| Crystal | Space group | Functional | Remark | Result |
|---|---|---|---|---|
| potassium sodium plutonium oxide (K₃NaPu₂O₆) | C2/m, #12 | r2SCAN shifted to the HSE06 gap | - | 589 nm index of refraction with vibration direction nearly normal to (001) 1.78; 589 nm refractive index along an indicatrix axis inclined at 4° to a 2.04; nb(589 nm) 2.05 |
| C₃H₇NO | P-1, #2 | r2SCAN+rVV10 | - | C 2p electron count per atom (filled states) 2.8; occupied C 2p band center relative to the valence band maximum -5.21 eV; H 1s electron count per atom (filled states) 0.7; occupied H 1s band center relative to the valence band maximum -5.16 eV; O 2p electron count per atom (filled states) 4.7; occupied O 2p band center relative to the valence band maximum -2.81 eV |
| calcium aluminum chromium oxide (Ca₄Al₆CrO₁₆) | I-4, #82 | DFT-r2SCAN | - | E_f -3.1 eV per atom |
| barium lanthanum selenide (Ba₄LaSe₅) | I4/mmm, #139 | r2SCAN+rVV10 | metallic, and in good metals electrons carry most of the heat | Pugh's ratio B/G 1.79; longitudinal sound velocity 3.90 km s⁻¹; shear-wave speed cs 2.21 km s⁻¹; average speed of sound 2.45 km s⁻¹; TD 225 K; minimum lattice thermal conductivity κ_min 0.44 W/m·K |
| sodium lithium thallium fluoride (NaLi₂TlF₆) | R3, #146 | DFT-r2SCAN | - | Tl 6s electron count per atom (filled states) 0.6; occupied Tl 6s band center relative to the valence band maximum -4.31 eV; Tl 6p electron count per atom (filled states) 0.5; occupied Tl 6p band center relative to the valence band maximum -2.21 eV; F 2p electron count per atom (filled states) 5.7; occupied F 2p band center relative to the valence band maximum -1.18 eV |
| CrCoNi₁₄ intermetallic | Amm2, #38 | DFT-r2SCAN | - | Fermi-level DOS projected onto Cr 3d orbitals (per eV per Cr atom) 1.52; Fermi-level DOS projected onto Co 3d orbitals (per eV per Co atom) 1.11; Fermi-level DOS projected onto Ni 3d orbitals (per eV per Ni atom) 1.02 |
| Au3Sb | Cmcm | DFT-r2SCAN | - | plasma frequency 5.55 eV; vF,rms 8.95 ×10⁵ m/s; electrical resistivity times electron MFP 14.9 ×10⁻¹⁶ Ω m²; plasma frequency along the direction where it is lowest 5.13 eV; max. plasma freq. 6.04 eV; best-axis ρλ 12.8 ×10⁻¹⁶ Ω m² |
| Sc2HfNi | Cmcm | DFT-r2SCAN | - | Fermi-level DOS projected onto Sc 3d orbitals (per eV per Sc atom) 0.90; Fermi-level DOS projected onto Hf 5d orbitals (per eV per Hf atom) 1.01; Fermi-level DOS projected onto Ni 3d orbitals (per eV per Ni atom) 0.51 |
| La₂AuGa₃Al₄ intermetallic | P-4m2, #115 | DFT-r2SCAN | - | unscreened free-carrier plasma energy ħω_p 2.85 eV; lowest of the three principal unscreened plasma energies 1.61 eV; position of the lowest plasmon resonance 13.35 eV; plasmonic quality factor −ε1/ε2 at 633 nm 0.06; αs (opaque sample) 38 %; T_lum (film thickness 10 nm) 17 % |
| HfZrPd₂Ag₂In₂ | P-4m2, #115 | DFT-r2SCAN | - | wavelength of the reflectance dip 420 nm; minimum reflectance of the dip 36 % |
| Li₂PtAl₂ intermetallic | R-3m, #166 | DFT-r2SCAN | - | wavelength of the reflectance dip 410 nm; minimum reflectance of the dip 24 % |
| sodium lead manganese chloride (Na₂PbMnCl₆) | R3, #146 | r2SCAN+U+rVV10 | - | electron density-of-states effective mass 3.1 m_0; effective DOS Nc (T = 300 K) 1.4e+20 cm⁻³; gap to the next-higher conduction band in the same spin channel 0.09 eV; valence-band hole effective mass 3.3 m_0; effective hole mass for density of states calculations 2.9 m_0; effective density of states in the valence band at room temperature 1.3e+20 cm⁻³ |
| double perovskite Sr₂ErMoO₆ | - | r2SCAN+U | 4f moments left out | logarithmic derivative of the magnetic moment with respect to volume 0.64; K 150 GPa |
| Sc₄RuAl₃ intermetallic | P4/mmm, #123 | DFT-r2SCAN | - | ε″ (interband, 3 eV) 18; ε″ (interband, 5 eV) 7.9 |
| OsSbSe | P2₁/c, #14 | DFT-r2SCAN | - | Pugh's ratio B/G 1.49; longitudinal sound velocity 5.08 km s⁻¹; shear-wave speed cs 3.02 km s⁻¹; average speed of sound 3.35 km s⁻¹; TD 366 K; minimum lattice thermal conductivity κ_min 0.84 W/m·K |
| Rb2CdU2Se6 | C2/m | r2SCAN+rVV10 | - | Rb 4p electron count per atom (filled states) 6.0; rubidium 4p band centre (filled states only, Fermi level at zero) -11.71 eV; Cd 4d electron count per atom (filled states) 10; cadmium 4d band centre (filled states only, Fermi level at zero) -9.03 eV; U 6d electron count per atom (filled states) 2.4; U 5f electron count per atom (filled states) 2.9 |
| lithium titanium vanadium oxide (Li₂TiV₂O₆) | P-1, #2 | r2SCAN+U | - | electron m* at 3° relative to the a axis 1.8 m_0; conduction-band effective mass 17° off the ac-plane normal 3.9 m_0; electron effective mass along a direction 19° from [001] 4.7 m_0 |
| wurtzite aluminium phosphide | P6₃mc, #186 | DFT-r2SCAN | - | electron density-of-states effective mass 1.1 m_0; effective DOS Nc (T = 300 K) 2.9e+19 cm⁻³; splitting between the lowest and second-lowest conduction bands 0.72 eV; valence-band hole effective mass 0.96 m_0; effective hole mass for density of states calculations 1.5 m_0; effective density of states in the valence band at room temperature 4.8e+19 cm⁻³ |
| MgRh intermetallic | C2/m, #12 | DFT-r2SCAN | - | Rh 4d electron count per atom (filled states) 8.7; rhodium 4d band centre (filled states only, Fermi level at zero) -2.41 eV |
| C₁₂H₆F₆N₂O | C2/c, #15 | r2SCAN+rVV10 | - | calculated Eg^dir 3.75 eV |
| Ru2CrGa | P4/mmm | DFT-r2SCAN | - | logarithmic derivative of the magnetic moment with respect to volume 2.13; K 236 GPa |
| Na₂Mg(SO₃)₂·2H₂O | P-1, #2 | r2SCAN+rVV10 | - | H 1s electron count per atom (filled states) 0.4; occupied H 1s band center relative to the valence band maximum -7.71 eV; S 3p electron count per atom (filled states) 2.1; occupied S 3p band center relative to the valence band maximum -4.97 eV; O 2p electron count per atom (filled states) 5.0; occupied O 2p band center relative to the valence band maximum -3.60 eV |
| CoIr intermetallic | Cm, #8 | DFT-r2SCAN | - | μ0M 1.09 T; spin polarization at the Fermi level -19 % |
| lanthanum cerium titanium oxide (LaCeTi₂O₆) | Pmn2₁, #31 | r2SCAN+U | - | average electron effective mass 1.90 m_0 |